DFT results

| compound | case | functional | remark | EA [eV] |
|---|---|---|---|---|
| Bi4S3Te3 | sheet, +1% uniaxial strain in its plane, at right angles to a shortest lattice vector | LDA | doubtful | 4.6 |
| PTeSbSe2 | nanosheet, in the unit cell of PTeAsSe2 | PBE | doubtful | 4.2 |
| SbNbC2 | nanosheet, uniaxially strained in-plane by -2.4%, normal to a shortest lattice vector | PBE | doubtful | 5.2 |
| SnSb2S2Te2 | sheet, -0.5% biaxial strain in its plane | r²SCAN+rVV10 | doubtful | 4.0 |
| Ba5SnO6 | nanosheet, in the unit cell of Pb5SnO6 | r2SCAN | doubtful | 1.0 |
| CuTe2Cl | sheet | r2SCAN | - | 4.1 |
| MoSSe | nanosheet, strained +1% along both in-plane axes | r2SCAN | doubtful | 4.7 |
| ZrPtS2Se2 | nanosheet, uniaxially strained in-plane by +0.75%, normal to a shortest lattice vector | TPSS | doubtful | 4.8 |
| WRe2S3Se3 | nanosheet | HSE06@PBE | doubtful | 4.0 |
| ordered Hf0.5Ti0.5S3 | nanosheet | LDA | doubtful | 5.5 |
| W2Te3S | sheet | PBEsol | doubtful | 3.9 |
| InS | nanosheet, uniaxial strain εxx = +1.2%, x ∥ shortest lattice vector | HSE06 | - | 4.1 |
| ordered PbS0.5Se0.5 | nanosheet, strained +2% along both in-plane axes | PBEsol | doubtful | 3.2 |
| CuF2 | nanosheet, strained +1.2% along both in-plane axes | rSCAN | - | 6.5 |
| MgNiClBr3 | nanosheet | HSE03 | - | 4.1 |
| ordered ZrPCl0.5Br0.5 | nanosheet | HSE06@PBE | doubtful | 3.6 |